DFT results

According to r2SCAN, AgInTe2 (space group No. 122) has a density of 5.825 g/cm³, a mean distance to the nearest neighbour of 2.801 Å, a lattice constant a of 6.515 Å, a lattice constant c of 12.84 Å and a mean distance from the In site to its 4 nearest neighbours of 2.821 Å. When AgInTe2 (I-42d) is measured, the density is 6.12 g/cm³ (chalcopyrite, X-ray) and a = 6.42, c = 12.59 Å (chalcopyrite, 298 K).
At the SevenNet-0 (machine-learned potential) level, Ge6STe5 (space group P1) shows a volume of 28.1 Å³/atom.